Calculated properties

formula & case & functional & remark & minimum principal component of the elastic dipole tensor, charge state +3, Fermi level at the valence band maximum (positive for expansion) [eV] & second-largest principal value of the elastic dipole tensor P_ij at q = +3 with the Fermi level at the valence band edge (positive sign for expansion) [eV] & maximum eigenvalue of the elastic dipole tensor P_ij for q = +3 and E_F = E_VBM (positive = expansive) [eV] \\
\hline
zircon (ZrSiO4) & Cl_O-V_O associate, in the lowest form on its migration path & DFT-r2SCAN & not checked against measurements & 3.9 & 16.5 & 21.9 \\